DFT results

Crystal, Method, Remark, Calculated slab gap [eV]
amorphous-SiO2/mostly crystalline HfO2 interface with an oxide layer of Sn and C in a 75:25 ratio, r²SCAN with HSE06's opening, a learned potential made the glass, 3.706
amorphous-SiO2/mostly crystalline HfO2 interface with an oxide layer of C and Al in a 75:25 ratio, r²SCAN with HSE06's opening, a learned potential made the glass, 4.698
amorphous-SiO2/mostly crystalline HfO2 interface with an oxide layer of Ce and Sn in a 50:50 ratio, r²SCAN with HSE06's opening, a learned potential made the glass, 2.601
amorphous-SiO2/mostly crystalline HfO2 interface with an oxide layer of Sr and Li in a 75:25 ratio, r²SCAN with HSE06's opening, a learned potential made the glass, 4.867
amorphous-SiO2/mostly crystalline HfO2 interface with an oxide layer of Ce and Ge in a 50:50 ratio, r²SCAN with HSE06's opening, a learned potential made the glass, 2.726
amorphous-SiO2/mostly crystalline HfO2 interface with an oxide layer of Sr and Zr in a 50:50 ratio, r²SCAN with HSE06's opening, a learned potential made the glass, 4.839
amorphous SiO2/largely crystalline HfO2 with an oxide layer of 75% La and 25% Sm, r²SCAN with HSE06's opening, a learned potential made the glass; 4f levels left out, 5.026
amorphous-SiO2/mostly crystalline HfO2 interface with an oxide layer of Mg and Li in a 75:25 ratio, r²SCAN with HSE06's opening, a learned potential made the glass, 4.874
amorphous-SiO2/mostly crystalline HfO2 interface with an oxide layer of C and Gd in a 50:50 ratio, r²SCAN with HSE06's opening, a learned potential made the glass; 4f levels left out, 5.009
amorphous SiO2/largely crystalline HfO2 with an oxide layer of 50% Nd and 50% W, r²SCAN with HSE06's opening, a learned potential made the glass; 4f levels left out, 4.178
amorphous-SiO2/mostly crystalline HfO2 interface with an oxide layer of Sn and Y in a 75:25 ratio, r²SCAN with HSE06's opening, a learned potential made the glass, 3.753
amorphous SiO2/largely crystalline HfO2 with an oxide layer of 75% Mg and 25% Zr, r²SCAN with HSE06's opening, a learned potential made the glass, 4.912
amorphous-SiO2/mostly crystalline HfO2 interface with an oxide layer of Ce and In in a 50:50 ratio, r²SCAN with HSE06's opening, a learned potential made the glass, 2.671
amorphous SiO2/largely crystalline HfO2 with an oxide layer of 75% Nd and 25% Sm, r²SCAN with HSE06's opening, a learned potential made the glass; 4f levels left out, 4.969
amorphous-SiO2/mostly crystalline HfO2 interface with an oxide layer of In and Th in a 50:50 ratio, r²SCAN with HSE06's opening, a learned potential made the glass, 4.358
amorphous-SiO2/mostly crystalline HfO2 interface with an oxide layer of In and Ge in a 75:25 ratio, r²SCAN with HSE06's opening, a learned potential made the glass, 3.999
amorphous SiO2/largely crystalline HfO2 with an oxide layer of 75% Bi and 25% La, r²SCAN with HSE06's opening, a learned potential made the glass, 4.131
amorphous-SiO2/mostly crystalline HfO2 interface with an oxide layer of Ag and Mg in a 50:50 ratio, r²SCAN with HSE06's opening, a learned potential made the glass, 3.685
amorphous-SiO2/mostly crystalline HfO2 interface with an oxide layer of Y and Zr in a 50:50 ratio, r²SCAN with HSE06's opening, a learned potential made the glass, 5.022
amorphous-SiO2/mostly crystalline HfO2 interface with an oxide layer of Lu and Ti in a 75:25 ratio, r²SCAN with HSE06's opening, a learned potential made the glass, 4.614
amorphous SiO2/largely crystalline HfO2 with an oxide layer of 50% Ce and 50% Sc, r²SCAN with HSE06's opening, a learned potential made the glass, 2.770
amorphous-SiO2/mostly crystalline HfO2 interface with an oxide layer of Y and Mg in a 75:25 ratio, r²SCAN with HSE06's opening, a learned potential made the glass, 5.001
amorphous-SiO2/mostly crystalline HfO2 interface with an oxide layer of Ge and Pm in a 50:50 ratio, r²SCAN with HSE06's opening, a learned potential made the glass; 4f levels left out, 4.942
amorphous-SiO2/mostly crystalline HfO2 interface with an oxide layer of Mg and W in a 75:25 ratio, r²SCAN with HSE06's opening, a learned potential made the glass, 4.112
amorphous SiO2/largely crystalline HfO2 with an oxide layer of 75% Zr and 25% B, r²SCAN with HSE06's opening, a learned potential made the glass, 5.074
amorphous-SiO2/mostly crystalline HfO2 interface with an oxide layer of Zr and Ga in a 75:25 ratio, r²SCAN with HSE06's opening, a learned potential made the glass, 4.999
amorphous-SiO2/mostly crystalline HfO2 interface with an oxide layer of Ce and Mg in a 50:50 ratio, r²SCAN with HSE06's opening, a learned potential made the glass, 2.634
amorphous SiO2/largely crystalline HfO2 with an oxide layer of 50% Li and 50% Lu, r²SCAN with HSE06's opening, a learned potential made the glass, 4.875
amorphous SiO2/largely crystalline HfO2 with a mixed oxide layer of 50% Ge and 50% Lu at 10.9×10¹⁴ cations/cm², r²SCAN with HSE06's opening, a learned potential made the glass; this method failed its lab check, 4.576
amorphous SiO2/largely crystalline HfO2 with an oxide layer of 75% Sn and 25% Ti, r²SCAN with HSE06's opening, a learned potential made the glass, 3.690
amorphous-SiO2/mostly crystalline HfO2 interface with an oxide layer of Al and Ga in a 75:25 ratio, r²SCAN with HSE06's opening, a learned potential made the glass, 4.942